Computed values

formula; symmetry; system; theory; result
V₄CrRu; P4/mmm; -; r²SCAN; "crystallographic density Dx 7.677 g/cc; average nearest-neighbor distance ⟨dNN⟩ 2.547 angstrom; cell parameter a 2.942 angstrom; cell parameter along the c axis 8.916 angstrom; ⟨dNN⟩ (Cr site, 8-fold coordination) 2.517 angstrom"
Mg4Au3Pb; R-3m; -; r²SCAN; "crystallographic density Dx 9.693 g/cc; average nearest-neighbor distance ⟨dNN⟩ 2.794 angstrom; cell parameter a 4.717 angstrom; cell parameter along the c axis 23.88 angstrom; ⟨dNN⟩ (Pb site, 14-fold coordination) 3.190 angstrom"
Ba₂CuAs₂; Cmc2₁; -; r²SCAN; "crystallographic density Dx 5.116 g/cc; average nearest-neighbor distance ⟨dNN⟩ 2.758 angstrom; cell parameter a 4.281 angstrom; b 18.23 angstrom; cell parameter along the c axis 8.119 angstrom; ⟨dNN⟩ (Cu site, 4-fold coordination) 2.666 angstrom"
cubic double perovskite PIN; -; -; r²SCAN; "crystallographic density Dx 8.618 g/cc; average nearest-neighbor distance ⟨dNN⟩ 2.177 angstrom; cell parameter a 8.210 angstrom; ⟨dNN⟩ (In site, 6-fold coordination) 2.128 angstrom"
C₁₂H₁₂Sb₂S₂; P1̄; at 3 GPa; HSE06+D3; "crystallographic density Dx 2.528 g/cc; average nearest-neighbor distance ⟨dNN⟩ 1.243 angstrom; ⟨dNN⟩ (Sb site, 2-fold coordination) 2.047 angstrom"
ordered In₀.₄Al₀.₆As₀.₂Sb₀.₈; Cm; -; r²SCAN; "crystallographic density Dx 4.799 g/cc; average nearest-neighbor distance ⟨dNN⟩ 2.626 angstrom; cell parameter a 22.82 angstrom; b 4.414 angstrom; cell parameter along the c axis 6.227 angstrom; angle between the a and c axes of the conventional cell 105.7 deg"
Zr₂NiSi₂; Immm; -; r²SCAN; "crystallographic density Dx 6.195 g/cc; average nearest-neighbor distance ⟨dNN⟩ 2.497 angstrom; cell parameter a 3.681 angstrom; b 5.223 angstrom; cell parameter along the c axis 8.292 angstrom; ⟨dNN⟩ (Ni site, 4-fold coordination) 2.303 angstrom"
TiPd₂Cu₄; C2/m; -; r²SCAN; "crystallographic density Dx 9.308 g/cc; average nearest-neighbor distance ⟨dNN⟩ 2.550 angstrom; cell parameter a 8.729 angstrom; b 3.527 angstrom; cell parameter along the c axis 6.014 angstrom; angle between the a and c axes of the conventional cell 97.10 deg"
ordered Ge₀.₅Sn₀.₅OCl; P4mm; -; r2SCAN+rVV10; "crystallographic density Dx 4.983 g/cc; average nearest-neighbor distance ⟨dNN⟩ 2.383 angstrom; cell parameter a 3.597 angstrom; cell parameter along the c axis 7.579 angstrom; average distance from the Cl site to its first coordination shell 3.218 angstrom"
Sc₄AsO₄; I4/m; -; r²SCAN; "crystallographic density Dx 4.337 g/cc; average nearest-neighbor distance ⟨dNN⟩ 2.234 angstrom; cell parameter a 7.493 angstrom; cell parameter along the c axis 4.347 angstrom; ⟨dNN⟩ (O site, 5-fold coordination) 2.204 angstrom"
WIrNi₂; I4/mmm; -; r²SCAN; "crystallographic density Dx 16.13 g/cc; average nearest-neighbor distance ⟨dNN⟩ 2.604 angstrom; cell parameter a 3.683 angstrom; cell parameter along the c axis 7.487 angstrom; ⟨dNN⟩ (Ir site, 12-fold coordination) 2.619 angstrom"
Ga6AsP5; R3; -; r²SCAN; "crystallographic density Dx 4.350 g/cc; average nearest-neighbor distance ⟨dNN⟩ 2.364 angstrom; cell parameter a 6.694 angstrom; cell parameter along the c axis 19.13 angstrom; ⟨dNN⟩ (P site, 4-fold coordination) 2.364 angstrom"